Computed values

[r²SCAN] amorphous phase of In-Ga-Zn-O with 3:1:2 cation stoichiometry, O atom (bonded to 3 In and 1 Zn; 2.66 Å from the defect) at an O vacancy (charge +2; the missing O was bonded to 2 In and 2 Zn; nearest metals Zn at 2.1 Å, In at 2.4 Å, In at 2.5 Å, Zn at 2.5 Å and In at 3.2 Å) (remark: such values missed their lab check; a learned potential made the glass): oxygen-17 quadrupolar coupling C_Q = -3.23 MHz, EFG asymmetry parameter η = 0.24
[HSE06 on r2SCAN geometries] amorphous-phase InGaZnO4, O atom (bonded to 1 In and 2 Ga; 2.80 Å from the defect) at an O vacancy (charge 0; the missing O was bonded to 1 In, 1 Ga and 1 Zn; nearest metals Ga at 1.8 Å, In at 2.1 Å, Zn at 2.4 Å, Ga at 2.8 Å and Ga at 3.2 Å) (remark: such values missed their lab check; a learned potential made the glass; it may ionize in a larger cell): oxygen-17 quadrupolar coupling C_Q = 6.09 MHz